Crystal; Symmetry; Case; Functional; Remark; E_form [eV]
Y2PtNiC; P4/mmm, #123; neutral V_C defect, 30-atom cell, chemical potentials of the pure elements; DFT (LDA); doubtful: it includes the strain energy of another functional's geometry; 1.0
NiCuAl3; R3m, #160; neutral Cu_Ni defect, 35-atom cell, chemical potentials of the pure elements; N12; doubtful: it includes the strain energy of another functional's geometry; 0.7
Ra2MnF6; P-3m1, #164; neutral H_i defect, 27-atom cell, chemical potentials of the pure elements; DFT (r2SCAN); -; 2.7
ScPt3Al2; P63/mmc, #194; neutral Sc_Al defect, 48-atom cell, chemical potentials of the pure elements; hybrid DFT (HSE06); doubtful: it includes the strain energy of another functional's geometry; 0.2